Calculated properties

1. MgCdZn6S8 in P-42m: GGA-PBE V/N 21.2 Å³ per atom
2. BAl₃As₄ in Amm2: GGA-PBEsol calculated minimum direct energy gap 0.397 eV
3. InAl2N3 in Cmc21, -2% biaxial strain in the (001) plane: GGA-PBEsol calculated minimum direct energy gap 2.380 eV
4. Au2ClI in P4mm: MACE-MPA-0+D3(BJ) (machine-learned potential) (remark: without LO-TO splitting) highest-frequency Γ mode without LO–TO splitting 165 cm^-1
5. MnCo₂ in P-3m1: LDA density of states within about 0.2 eV of the Fermi energy 1.495 states/eV per atom, average Fermi velocity 2.962 10⁵ m/s
6. W4CoNi in R-3m, at 3 GPa: EAM (force field) (remark: doubtful: it relaxed to a cell whose proportions differ from the given one's by over 8%) V/N 16.7 Å³ per atom
7. aphthitalite (K₃NaS₂O₈), +1.2% equibiaxial strain in (10-10): rSCAN (remark: doubtful) directionally averaged hole effective mass (harmonic mean) 4.822 m0
8. In3PAs2 in Imm2: GGA-PBE V/N 28.8 Å³ per atom
9. GeSb₂Se₄ in I-4m2: GGA-PBEsol a-axis length 5.649 Å, cell length c 11.14 Å, density 5.903 g/cm^3, average nearest-neighbor distance 2.790 Å, smallest first-neighbour distance of antimony 2.825 Å, maximum first-shell bond length around antimony 2.853 Å
10. Mg₂AgSn₂ in I4₁/amd: SevenNet-0 (machine-learned potential) (remark: doubtful: it relaxed to a cell whose proportions differ from the given one's by over 8%) bulk modulus 43 GPa
11. rhombohedral germanium(II) telluride: GW (G0W0 from PBE) calculated band gap E_g 0.68 eV [experimental value: optical gap = 0.5 eV]
12. Sn₆O in P-31c: GFN1-xTB (tight binding) bulk modulus 187 GPa